HSE06-D3//r2SCAN+rVV10 gives SiH₂I₂ on hydroxyl-covered β-Ga₂O₃(010), terminal OH density 5.8 nm⁻², bridging OH density 5.8 nm⁻² (coverage 0.73 per nm², intact) (remark: not checked against measurements; at best metastable, as a reacted form is lower in r2SCAN+rVV10) an electronic adsorption energy ΔE_ads, exothermic negative of -0.83 eV.
HSE06 (relaxed in HSE06) + transition-state theory with r2SCAN prefactors predicts that interstitial H in amorphous In-Sn-Zn-O with an In:Sn:Zn atomic ratio of 3:1:2 (145-atom sample no. 6) (remark: a learned potential made the glass; the activation energy is too high, to judge by measurements on In-Ga-Zn oxides) has an activation energy of the defect's diffusivity at charge +1, 100 to 400 °C of 1.10 eV and a lg(D_0 / cm² s⁻¹), charge state +1, Arrhenius fit over 100–400 °C of -1.3.